* pristine AlN(10-10), surface N atom (bonded to 3 Al, and to Hf of the adsorbate; level with the adsorbate-free surface's top heavy atom) beside intact adsorbed Hf(NEtMe)4, at a coverage of 0.59/nm²: HSE06 ΔSCF on r²SCAN+rVV10 geometries (remark: its lab check passed, but had no case like this; partly dissociated, with a bond stretched by over 18%; at best metastable, as a reacted form is lower) N 1s binding energy (referenced to the vacuum level of the adsorbate-free surface, calibrated to one measured line) 400.89 eV, N 1s chemical shift referenced to the substrate's own N 1s line -0.23 eV
* α-quartz silica in P3<sub>2</sub>21, Al-on-Si substitution next to an Al-on-Si substitution (AlSi–AlSi), minimum-energy configuration at every charge state: HSE06 hybrid DFT (remark: not checked against measurements) ΔV<sub>rel</sub> (q = -1, E<sub>F</sub> = E<sub>V</sub>) 20.7 Å³, ΔV<sub>rel</sub> (q = -1, E<sub>F</sub> = E<sub>C</sub>) 3.9 Å³
* low-density amorphous structure of InGaZnO<sub>4</sub> at 4.75 grams per cubic centimetre, O atom (neighbours Ga at 1.90 Å (which has 4 O), In at 2.13 Å (5 O), In at 2.23 Å (6 O), In at 2.43 Å (6 O)), quench 8, defect-free, rearranged to lower energy, 1 eV broadening, energies calibrated to expt. ZnO peak: r²SCAN with a full core hole (remark: not checked against measurements; a learned potential made the glass) O K-edge XAS peak cross-section (1st of 4 peaks) 1.05 Mb, cross section at the 2nd of 4 maxima in the O K-edge NEXAFS 1.03 Mb, absolute height of the 3rd of 4 oxygen K-edge absorption peaks 0.56 Mb, cross section at the 4th of 4 maxima in the O K-edge XANES 0.48 Mb
* amorphous In-Ga-Zn oxide (In:Ga:Zn = 2:1:3), mean spectrum of 8 random O atoms, defect-free, quenched sample 6, 1 eV broadening, energy scale calibrated to ZnO's measured peak: r²SCAN with half a core hole (remark: such values missed their lab check; a learned potential made the glass) O K-edge absorption onset at a cross section of 0.25 Mb 531.63 eV, center of gravity of the O K-edge absorption from 528 to 548 eV 538.61 eV, oxygen K-edge absorption peak energy (1st of 2 peaks) 535.9 eV, O K-edge absorption peak energy (2nd of 2 peaks) 538.3 eV
* bare anatase TiO2(101), ordered monolayer of the thiol C7H8S (R-SH → RS* + H*, R = benzyl, H* on a surface anion), 5.17 molecules per nm², 2 per cell: BEEF-vdW on rev-vdW-DF2 geometries (remark: not checked against measurements; protons moved, so the layer isn't quite the equation's product) SAM formation energy per molecule vs the unfunctionalized surface and gas-phase precursor (negative if exothermic) -0.37 eV
* hfac* → CF<sub>3</sub>C(O)CC(CF<sub>3</sub>)O* + H* on the Ir(100) surface, hfac: hexafluoroacetylacetonate: optB88-vdW//rev-vdW-DF2 (remark: the same calculation in rev-vdW-DF2 missed its lab check) transition-state energy relative to the adsorbed reactant 0.91 eV
* In<sub>2</sub>O<sub>3</sub> (space group Ia-3) with 4.17% of the O atoms replaced by I (1.9×10²¹ cm⁻³), periodic dopants in the neutral charge state, lattice vectors of the r2SCAN-relaxed undoped host: r2SCAN meta-GGA (remark: not checked against measurements) shift of the Fermi level relative to the conduction band edge due to spin-orbit coupling (rigid-band undoped host, same electron count) -0.002 eV
* interstitial Pd in amorphous HfO<sub>2</sub>, lowest-energy site per supercell, averaged over supercells: r2SCAN meta-GGA (remark: not checked against measurements; a learned potential made the glass) (2+/+) charge transition level above the VBM 1.55 eV, (+/0) charge transition level above the VBM 1.82 eV
* (CH<sub>3</sub>)<sub>3</sub>CNH<sub>2</sub>* → CH<sub>3</sub>C(CH<sub>2</sub>)(CH<sub>3</sub>)NH<sub>2</sub>* + H* on Rh(111) already carrying 3.0 × 10¹⁴ PF<sub>3</sub>/cm², slab cell with a surface area of 1.01 nm²: harmonic transition-state theory on RPBE//rev-vdW-DF2 (remark: may be too fast, as any rise to the separated fragments isn't counted) log10(k<sub>f</sub>/s⁻¹) at 200 °C -0.2, log10(k<sub>f</sub>/s⁻¹) at 300 °C 2.0, log10(k<sub>f</sub>/s⁻¹) at 400 °C 3.5
* rhenium in P6<sub>3</sub>/mmc, N interstitial migration, rate-limiting transition state for 3D diffusion, N adjacent to 4 Re: r2SCAN meta-GGA lower vibrational energy ħω of N perpendicular to the migration path (host atoms fixed) 63 meV, higher vibrational energy ħω of N perpendicular to the migration path (host atoms fixed) 113 meV
* non-crystalline In–Ga–Zn oxide with [In]:[Ga]:[Zn] = 3:2:1, Ga atom (bonded to 4 O at 1.81 to 1.88 Å), defect-free quenched configuration #3: r2SCAN meta-GGA (remark: such values missed their lab check; a learned potential made the glass; the sign means little, as η is near 1) ⁷¹Ga quadrupole coupling constant (C_Q) -12.2 MHz, quadrupole asymmetry parameter η 0.97
* O-site N in amorphous Ga-Zn mixed oxide ([Ga]:[Zn] = 2:1), on a threefold-coordinated O site with Ga (1.83, 1.84 Å) and Zn (2.02 Å) neighbors in the pristine host: r2SCAN meta-GGA (remark: a learned potential made the glass; not checked against measurements, and a related check on crystals missed; a single hole may be bound too weakly; one site in one model) effective correlation energy U 1.43 eV